Simulation summary

According to DD-r2SCAN, gallium-site osmium (Os(Ga)) in monoclinic InGaZnO₄ (P2/m) (with its cations ordered, net spin 1 μB at charge +2 and 0 μB at charge +1) (remark: the spin is unsure; such barriers missed their lab check, and real ones can be far lower) has a ΔEb for electron capture, q = +2 (classical, from potential energy curves along the configuration coordinate) of 0.09 eV, an electron capture barrier from Marcus theory (initial charge state +2) of 0.09 eV and a Marcus barrier height for hole trapping at the defect with charge +1 of 0.59 eV. According to r2SCAN+rVV10 with PBEsol's Born charges and ε∞, perovskite SrTiO3 with 1 Zr for Ti in 4 formula units ((001) film at -1% biaxial strain, space group P1, pseudocubic axes a ≤ b, single domain at 0 K and fixed strain) (remark: this method missed its lab check; for one orientation of the dopants; the cell is polar, so this may be a frozen ferroelectric's response; omits the quantum motion that keeps real SrTiO3 non-polar) has an average static dielectric constant of 466, a static εr perpendicular to the film surface of 42.3, a static εr (E ∥ a) of 660, a static relative permittivity along the b axis of 690 and a static dielectric tensor component εcc of 42.3. According to ωB97M-V//r2SCAN+rVV10, 1,2-ethanedithiol adsorbed on amorphous SiO₂ surface with an OH density of 4.1 nm⁻² (1.45 nm² cell) (remark: not checked against measurements; one patch of a glass that a learned potential made; the slab has a lower form) has an E_ads of the molecule (negative = bound) of -0.88 eV. At the r²SCAN level, an isolated [101̄0] nanowire with a diameter of 0.47 nm, made of hexagonal Ru (P6₃/mmc) (6 atoms per repeat) (remark: magnetic here, unlike the bulk, perhaps spuriously; another spin state competes; a lower magnetic state may have been missed) shows a max. site magnetic moment of 1.08 μ_B, an algebraically smallest magnetic moment on any atom (largest moment defined as positive) of 0.52 μ_B and a net magnetic moment per 6-atom cell (sum of atomic moments) of 5.36 μ_B. According to rev-vdW-DF2, the TiSi₂(131) surface step SiBr₂Cl₂(ad) → SiBr₂Cl(ad) + Cl(ad) (Strukturbericht C54, Si/Ti-terminated, cell edges a < b < c) (remark: this method missed its lab check; it probably has a faster way to split) has an activation energy from the adsorbed reactant of 0.03 eV and a transition-state energy relative to the gas-phase reactant of -0.85 eV. At the optB88-vdW//r2SCAN+rVV10 level, MoOF4 adsorbed on a full inhibitor layer of acetic acid (bound by AcOH → C2H3O2* + ½ H2; 5.6 per nm²), less one molecule per cell, on bare TiN(100) (1.78 nm² cell) (remark: not checked against measurements) shows an E_ads of the molecule (negative = bound) of -3.13 eV. At the r2SCAN+rVV10 level, 180° domain wall on (010) in ferroelectric orthorhombic Pca2_1 HfO₂ with Y substituted for Hf at the wall (with the tetragonal pattern reversed and the polar layers in register, which is locally Pbca, charge -1, defect at (0, 0, 0) of the non-polar parent's cell, one defect per 53 Å² of wall, wall moving with oxygen crossing the cation plane) (remark: not checked against measurements; uncorrected for its images' field, which can attract the wall) shows an easier-direction activation barrier for a domain-wall step across the defect of 0.909 eV, an energy barrier for the domain wall to step through the defect in the harder direction of 0.952 eV, a ΔE_barrier for the DW to pass the defect, overall, easier direction of 0.910 eV and an Ea for domain-wall motion past the defect (overall, hard direction) of 0.952 eV. According to PBE0-D3(BJ)//ωB97X-D3(BJ), the gas-phase dissociative electron attachment e⁻ + AlMe2(NMe3) → AlMe2⁻ + NMe3 (remark: not checked against measurements) has a minimum energy thermochemically required for the reaction at 0 K of 0.22 eV. According to transition-state theory on rev-vdW-DF2//r2SCAN+rVV10, dimethylbis(methylcyclopentadienyl)hafnium adsorbed on a full inhibitor layer of acetylacetone (enol) (bound by Hacac + NH2* → C5H7O2* + NH3; 3.4 per nm²), less one molecule per cell, on NH₂/NH-terminated amorphous Si₃N₄ (4.3 NH₂/nm², 4.3 NH/nm²) (1.16 nm² cell, gas at 10 Pa) (remark: not checked against measurements; one patch of a glass that a learned potential made; the slab has a lower form; with estimated vibrations) has a log10(equilibrium coverage) of the molecularly adsorbed species at 250 °C, as a fraction of sites and with reactions neglected of -7.6. At the r2SCAN-D4//ωB97X-D3(BJ) level, gaseous Mo(CO)3 (name: tricarbonylmolybdenum) (remark: not checked against measurements) shows a vertical EA of 1.28 eV, an adiabatic electron affinity Eea of 1.35 eV and a VDE of the anion of 1.36 eV. According to one-shot HSE06 on r2SCAN+rVV10 orbitals and geometries, a free-standing (001) slab of monoclinic (P21/c) Hf₀.₅Zr₀.₅O₂ with 6 cation layers (Hf and Zr in alternate planes, with 1 × (3 O replaced by 2 N) on each face per 27 Å² cell) (remark: this method missed its lab check; the k-mesh can miss a band edge) has an ionization energy (IE) from the bulk VBM to the higher of the two faces' vacuum levels of 8.76 eV and a bulk-based ionization potential (IP) of the surface with lower E_vac of 8.68 eV. According to ωB97M-V//r2SCAN+rVV10, O3 adsorbed on bare Si0.5Ge0.5(100), with buckled dimers (p(2×2)) (coverage 0.82 per nm², reacted: split into 3 × O (on Si), 2 O-O bonds opened) (remark: the same calculation in r2SCAN+rVV10 missed its lab check; one random arrangement of the alloy; other products may be lower) has a reactive adsorption energy from the gas (negative if exothermic) of -14.14 eV. According to r²SCAN, Gd–Ti co-doped polar o-phase Hf₀.₅Zr₀.₅O₂ (Pca2_1) with Gd on 12.5% and Ti on 6.25% of cation sites, compensated by vacancies on 3.12% of O sites (stress-free, one quasi-random Hf13Zr13Gd4Ti2O62 cell, uniform polarization reversal with oxygen crossing the cation planes, through Pbcm) (remark: not checked against measurements; the polar phase is strongly distorted) has a ferroelectric switching energy barrier of 144.5 meV per formula unit, a ΔE(reversed − initial), same dopant site occupancy of 42.0 meV per formula unit and a Ps along c (ΔP/2) of 70.4 μC/cm2. At the r²SCAN level, a C dangling bond (backed by three Si) with added H near the interface of nitrided SiO2 on the polar faces of 4H-SiC (1.0 Å into the 4H-SiC from interface 2, the C face, (000-1), of 4H-SiC against nitrided SiO2) (remark: one site in one model; a lower structure may be missing; the same calculation in HSE06 missed its lab check) shows a reaction energy ΔE for passivation with H₂ molecules as the atom reservoir (ΔE < 0 if exothermic, EF at midgap in 4H-SiC) of -1.94 eV. According to ωB97M-V//ωB97X-D3(BJ), the gas-phase adduct of PtCl₂(CO)₂ with H₂O preceding oxidative addition to form PtH(OH)Cl₂(CO)₂ (singlet) (remark: not checked against measurements) has an enthalpy minus the summed enthalpies of the isolated reactants, all at 298 K of -22.2 kJ/mol. According to r²SCAN, arsenic diffusing interstitially in MgO (path: the lowest for long-range travel, charge -1) (remark: not checked against measurements) has a migration energy of 1.06 eV, a pressure derivative of the migration barrier, dE_m/dP of 3.7 Å3, a lowest slope of migration energy vs. tensile biaxial strain in the (001) plane among hop orientations of -166 meV/%, a dE_m/dε for in-plane biaxial strain, (001) plane (ε > 0 in tension, max. over orientations) of 2 meV/%, a minimum strain derivative of the migration barrier over orientations, uniaxial stress along [110] (tensile strain positive) of -167 meV/% and a maximum strain derivative of the migration barrier over orientations, uniaxial stress along [110] (tensile strain positive) of 9 meV/%. According to optB88-vdW//rev-vdW-DF2, Rh(C₂H₅)F₂* dissociation into RhF₂* and C₂H₅* on the Al/Rh-terminated RhAl(110) surface (remark: the same calculation in rev-vdW-DF2 missed its lab check) has an activation energy from the adsorbed reactant of 1.17 eV. At the r2SCAN+rVV10 level, ZrO₂ in space group Pca2₁ (No. 29) ((001) film at +3% biaxial strain, uniform polarization reversal through the tetragonal structure) (remark: not checked against measurements; the tetragonal structure is no minimum here, so the path may pass by others) shows a Ps along c (ΔP/2) of 40.2 μC/cm2. According to PBEsol (partly with r2SCAN force constants) + T-matrix and Boltzmann transport, aluminum-site scandium (Sc(Al)) in α-Al₂O₃ (neutral, 1e20 defects/cm³) (remark: the same calculation in r2SCAN missed its lab check) has a mean defect-induced phonon scattering rate at 2 THz of 0.21 ns⁻¹, a mean defect-induced phonon scattering rate at 3 THz of 1.3 ns⁻¹, a mean defect-induced phonon scattering rate at 4 THz of 6.0 ns⁻¹, a mean defect-induced phonon scattering rate at 6 THz of 130 ns⁻¹, a mean defect-induced phonon scattering rate at 8 THz of 91 ns⁻¹ and a mean defect-induced phonon scattering rate at 12 THz of 74 ns⁻¹. At the B2GP-PLYP-D3(BJ)//ωB97X-D3(BJ) level, the gas-phase electron-impact dissociative ionization e + Ni(PF₃)₃ → Ni(PF₃)₂⁺ + PF₃ + 2e (remark: not checked against measurements; the double hybrid and the other functionals disagree) shows a minimum energy thermochemically required for the reaction at 0 K of 10.44 eV. According to PBEsol ΔSCF on r2SCAN+rVV10 geometries, a Ga atom (bonded to 3 C, and to Si of the surface) of intact adsorbed GaEt3 on bare Si(100), with buckled dimers (p(2×2)) (coverage 0.85 per nm²) (remark: not checked against measurements; at best metastable, as a reacted form is lower) has a core-level Ga 2p3/2 binding-energy shift (relative to Ga bonded to 3 C in gaseous GaEt3) of -2.30 eV. At the HSE06 ΔSCF on r2SCAN geometries level, the nearest metal to an H on metal at an O vacancy holding one H (charge +1) in a-InGaZnO (In:Ga:Zn = 2:1:2) (remark: not checked against measurements; a learned potential made the glass; without the cell's charged background, about 0.2 eV higher per unit of positive charge) shows an average Ga 2p chemical shift at 6 gallium sites from the mean gallium binding energy in the defect-free film of 0.29 eV, a lower end of the range of Ga 2p binding-energy shifts ΔEb at 6 Ga sites (zero at the Ga mean of the film without defects) of 0.13 eV and a highest Ga 2p core-level shift among 6 Ga sites, relative to the mean Ga 2p binding energy of the defect-free film of 0.47 eV. At the scalar-relativistic LDA level, an isolated pair of neutral Zn and Zr atoms (lowest electronic state found, head-on collision, by centre-of-mass energy) (remark: not checked against measurements) shows a distance of closest approach r0 at E = 1 eV of 2.003 Å, a distance of closest approach r0 at E = 3 eV of 1.847 Å, a distance of closest approach r0 at E = 10 eV of 1.596 Å, a distance of closest approach r0 at E = 30 eV of 1.333 Å, a distance of closest approach r0 at E = 100 eV of 1.053 Å and a distance of closest approach r0 at E = 300 eV of 0.818 Å. At the rev-vdW-DF2 level, loss of one H from SiHOC(CH₃)(CHC(CH₃)(O))* to form SiOC(CH₃)(CHC(CH₃)(O))* and H* on mixed Co/Si-terminated CoSi(100) (remark: this method missed its lab check) shows an activation energy from the adsorbed reactant of 0.43 eV.